Computed values

| formula | symmetry | method | ρ_calc [g/cm^3] | energy relative to competing phases [meV atom⁻¹] | cohesive energy per atom [eV atom⁻¹] | expt. |
|---|---|---|---|---|---|---|
| KNbO3 (potassium niobium oxide) | #38 | DFT (r2SCAN) | 4.59 | -65 | 5.94 | density 4.62 g/cm³ (distorted perovskite) |